First-principles data

compound; space group; system; method; remark; compression modulus [GPa]; experiment
SrYGa8; C2/m; -; MACE-MPA-0 (machine-learned potential); doubtful: it relaxed to a cell whose proportions differ from the given one's by over 8%; 46; -
Ca2Zr2N5; P4/mmm; -; SG4; -; 121; -
BaRhPb3; I4mm; -; HSE06 hybrid DFT; -; 57; -
BGa3Al3Sb7; R3m; -; PET-OMat-S+D3(BJ) (machine-learned potential); -; 56; -
Cs2SnH5F; I4mm; -; SevenNet-0 (machine-learned potential); -; 13; -
CaRh3Ga2; P6/mmm; -; HSE06 hybrid DFT; -; 137; -
K2CdTiO4; I-4; -; GGA-PBEsol; -; 44; -
Mn2AgSnSe4; I-42m; -; MACE-MPA-0 (machine-learned potential); -; 39; -
WPt4Ag3; I4/mmm; -; EAM (force field); -; 169; -
Ca3Ni8In; R3m; -; PET-OMat-S (machine-learned potential); -; 102; -
Mg2CdZn2Se5; I-4m2; on the lattice of Mg2CdZn2S5; SevenNet-0 (machine-learned potential); -; 92; -
TiNbPt10; C2/m; -; SevenNet-l3i5 (machine-learned potential); -; 231; -
C9H10P2; P21; -; rVV10; -; 11; -
LaSH; P-6m2; -; GGA-PBEsol; -; 87; -
VCr7; I4/mmm; -; SevenNet-l3i5 (machine-learned potential); -; 246; -
Mg2Zn5Se2Te5; R3m; -; PET-OMat-S (machine-learned potential); -; 42; -
Hf3TaSiGe; Aem2; -; PET-OMat-S (machine-learned potential); -; 148; -
Lu6CN2; C2/m; -; GGA-PBEsol; -; 92; -
C8H6CrSe4; P-1; -; rVV10; -; 9; -
FeO; I4/mmm; -; r2SCAN meta-GGA; not the ground state; 188; FeO (wustite, Fm-3m): bulk modulus = 153 GPa (isothermal)
NiCu7; I4/mmm; -; GGA-PBEsol; -; 176; -
ordered AgInS1.5Te0.5; C2; -; r2SCAN meta-GGA; -; 52; -
TaCu5; C2/m; -; PET-OMat-S (machine-learned potential); -; 147; -
GaSbO4; Pnc2; -; GGA-PBEsol; -; 198; -
ScZr3Co8; R3m; -; MACE-MPA-0 (machine-learned potential); -; 159; -
CaCo2O3; Cmmm; -; PET-OMat-S (machine-learned potential); -; 91; -
Nb5Pb; Cmmm; -; HSE06 hybrid DFT; -; 171; -
KCu4As3; P4/mmm; -; PET-OMat-S (machine-learned potential); -; 41; -
V6CrRu; Cmmm; -; SevenNet-l3i5 (machine-learned potential); -; 203; -
BaCdBiF; P4/nmm; -; SevenNet-l3i5 (machine-learned potential); -; 50; -
MgAg2SnS4; I-42m; -; PET-OMAD-S (machine-learned potential); -; 57; -
Nb2FeIr; P4/mmm; -; GGA-PBEsol; -; 233; -